Q: What does WC give for tetragonal UCoGa₅ in #123 (uniaxial strain ∥ [001]: +1%)?
A: The density of electronic states g(E) within roughly 0.2 eV on either side of the Fermi level is 0.695 states/eV per atom.

Q: What does mTASK give for orthorhombic MnRu₃ in #59 (with the lattice vectors of MnFe₃)?
A: The density of electronic states g(E) within roughly 0.2 eV on either side of the Fermi level is 0.632 states/eV per atom.

Task: estimate the HISS result for orthorhombic Ru₂Ni₃Al₃Si₂ in #38 (+1% (001) biaxial strain).
Answer: density of electronic states g(E) within roughly 0.2 eV on either side of the Fermi level 0.170 states/eV per atom, E(ε) − E(0) 3.195 meV/atom and average in-plane stress (σxx + σyy)/2 (tensile > 0) 4.256 GPa

Task: estimate the MGGAC result for tetragonal SbSO in #139.
Answer: density of electronic states g(E) within roughly 0.2 eV on either side of the Fermi level 0.051 states/eV per atom

Q: What does DFT-LDA give for Ir2CoAl3 in P4/mmm?
A: The density of electronic states g(E) within roughly 0.2 eV on either side of the Fermi level is 0.301 states/eV per atom and the maximum site-projected spin moment is 0.000 μB.

Q: What does DFT-LDA give for rhombohedral HfWZr₂C₄ in #166?
A: The density of electronic states g(E) within roughly 0.2 eV on either side of the Fermi level is 0.239 states/eV per atom.

Q: What does TASK give for rhombohedral Rh₄Fe in #166?
A: The density of electronic states g(E) within roughly 0.2 eV on either side of the Fermi level is 1.164 states/eV per atom.

Q: What does DFT-LDA give for Ba2Pd6SiAs in R-3m?
A: The density of electronic states g(E) within roughly 0.2 eV on either side of the Fermi level is 0.412 states/eV per atom.

Q: What does r2SCAN+rVV10 give for rhombohedral CaYB₂S₆ in #148?
A: The density of electronic states g(E) within roughly 0.2 eV on either side of the Fermi level is 0.701 states/eV per atom.

Q: What does SCAN give for Sr2RhPtSi2 in P-4m2 (on the lattice of Sr2RhCoSi2)?
A: The density of electronic states g(E) within roughly 0.2 eV on either side of the Fermi level is 0.321 states/eV per atom.

Task: estimate the DFT (PBEsol) result for orthorhombic CrIr₃Rh₂ in #38.
Answer: density of electronic states g(E) within roughly 0.2 eV on either side of the Fermi level 1.001 states/eV per atom

Task: estimate the DFT-LDA result for orthorhombic HfAlGe in #63 (-0.75% (001) biaxial strain).
Answer: density of electronic states g(E) within roughly 0.2 eV on either side of the Fermi level 0.430 states/eV per atom, E(ε) − E(0) 1.058 meV/atom and average in-plane stress (σxx + σyy)/2 (tensile > 0) -1.201 GPa

Q: What does vdW-DF2 give for MgInVCl6 in P312?
A: The density of electronic states g(E) within roughly 0.2 eV on either side of the Fermi level is 0.589 states/eV per atom, the spin polarisation of the electronic states near the Fermi level is 99.80 % and the maximum site-projected spin moment is 1.990 μB.

Q: What does DFT (PBEsol) give for Cr3Si-type triniobium aluminide (-1.5% strain along the [001] axis, no transverse cell relaxation)?
A: The density of electronic states g(E) within roughly 0.2 eV on either side of the Fermi level is 1.444 states/eV per atom, the E(ε) − E(0) is 2.994 meV/atom and the longitudinal stress in uniaxial tension (+) or compression (−) is -3.953 GPa.

Q: What does DFT (PBEsol) give for orthorhombic BaAg₂ZnSb in #44?
A: The density of electronic states g(E) within roughly 0.2 eV on either side of the Fermi level is 0.344 states/eV per atom, the arithmetic mean of the Voigt and Reuss shear moduli is 18.88 GPa, the Young's modulus (Voigt–Reuss–Hill average) is 51.09 GPa, the isotropic Poisson ratio (VRH) is 0.353, the aggregate compressional wave velocity VP is 3.338 km/s and the polycrystalline transverse sound velocity is 1.591 km/s.

Q: What does vdW-DF-C09 give for orthorhombic LaSc₂Si₄ in #71?
A: The density of electronic states g(E) within roughly 0.2 eV on either side of the Fermi level is 0.444 states/eV per atom.

Q: What does HSE12s give for monoclinic AuAg₂Sn₄ in #12 (+1.5% (001) biaxial strain)?
A: The density of electronic states g(E) within roughly 0.2 eV on either side of the Fermi level is 0.338 states/eV per atom.

Q: What does r2SCAN+rVV10 give for Ti5Fe4Au in P4/mmm?
A: The density of electronic states g(E) within roughly 0.2 eV on either side of the Fermi level is 0.423 states/eV per atom.

Q: What does DFT (r2SCAN) give for rhombohedral Rh₂CoPtAl₄ in #166?
A: The density of electronic states g(E) within roughly 0.2 eV on either side of the Fermi level is 0.216 states/eV per atom, the spin polarisation of the electronic states near the Fermi level is 35.36 % and the maximum site-projected spin moment is 1.335 μB.

Task: estimate the WC result for Sc2Pd6B in Fm-3m.
Answer: density of electronic states g(E) within roughly 0.2 eV on either side of the Fermi level 0.710 states/eV per atom

Task: estimate the HSE12s+SOC result for trigonal Ni₂Au₂In₅Bi in #156 (remark: doubtful).
Answer: density of electronic states g(E) within roughly 0.2 eV on either side of the Fermi level 0.393 states/eV per atom

Q: What does DFT (PBEsol) give for tetragonal Sc₂Rh₄Ag₂B in #139?
A: The density of electronic states g(E) within roughly 0.2 eV on either side of the Fermi level is 0.318 states/eV per atom, the arithmetic mean of the Voigt and Reuss shear moduli is 69.29 GPa, the Young's modulus (Voigt–Reuss–Hill average) is 184.1 GPa, the elastic stiffness constant C11 is 304.4 GPa, the elastic stiffness constant C12 is 86.39 GPa and the elastic stiffness constant C13 is 141.5 GPa.

Task: estimate the DFT (PBEsol) result for cubic TiMnFe₄ in #216 (+1.12% shear deformation between [001] and [110]).
Answer: density of electronic states g(E) within roughly 0.2 eV on either side of the Fermi level 0.850 states/eV per atom, spin polarisation of the electronic states near the Fermi level 16.39 %, maximum site-projected spin moment 3.185 μB, E(ε) − E(0) 0.531 meV/atom and τ 1.257 GPa

Q: What does TPSS give for RuCu3Ga5 in I-4m2 (at 20 GPa) (remark: doubtful)?
A: The density of electronic states g(E) within roughly 0.2 eV on either side of the Fermi level is 0.385 states/eV per atom.

Task: estimate the DFT (r2SCAN) result for tetragonal Ba₂NiP₂ in #139 (at a pressure of 1 GPa) (remark: doubtful: the average over energy may be far from the value at the Fermi level itself, and can even change the other way).
Answer: density of electronic states g(E) within roughly 0.2 eV on either side of the Fermi level 0.274 states/eV per atom

Task: estimate the r2SCAN+rVV10 result for C49-titanium disilicide.
Answer: density of electronic states g(E) within roughly 0.2 eV on either side of the Fermi level 0.247 states/eV per atom

Task: estimate the vdW-DF-cx result for MnP-type WP in Pnma (+3.6% shear strain between [001] and [100]).
Answer: density of electronic states g(E) within roughly 0.2 eV on either side of the Fermi level 0.403 states/eV per atom

Q: What does SCAN give for cubic WRu in #221 (with the lattice vectors of TiRu)?
A: The density of electronic states g(E) within roughly 0.2 eV on either side of the Fermi level is 1.276 states/eV per atom, the average Fermi velocity is 4.786 10⁵ m/s, the spin polarisation of the electronic states near the Fermi level is 24.98 % and the maximum site-projected spin moment is 0.491 μB.

Task: estimate the DFT (r2SCAN) result for rhombohedral Sc₄PtAu₂Ga in #166.
Answer: density of electronic states g(E) within roughly 0.2 eV on either side of the Fermi level 0.603 states/eV per atom, arithmetic mean of the Voigt and Reuss shear moduli 40.86 GPa, Young's modulus (Voigt–Reuss–Hill average) 109.5 GPa, elastic stiffness constant C11 174.0 GPa, elastic stiffness constant C12 94.04 GPa and elastic stiffness constant C13 73.63 GPa

Q: What does PBEsol+SOC give for orthorhombic Sc₂Ni₂Zn in #71?
A: The density of electronic states g(E) within roughly 0.2 eV on either side of the Fermi level is 0.658 states/eV per atom.

Q: What does DFT (PBEsol) give for Rb2CuNiCl6 in P-3m1 (+1% biaxial strain in the (0001) plane) (remark: doubtful: the average over energy may be far from the value at the Fermi level itself, and can even change the other way)?
A: The density of electronic states g(E) within roughly 0.2 eV on either side of the Fermi level is 0.764 states/eV per atom.

Task: estimate the AM05 result for Ti3Mn2Pd in P4/mmm (remark: doubtful: the average over energy may be far from the value at the Fermi level itself, and can even change the other way).
Answer: density of electronic states g(E) within roughly 0.2 eV on either side of the Fermi level 0.494 states/eV per atom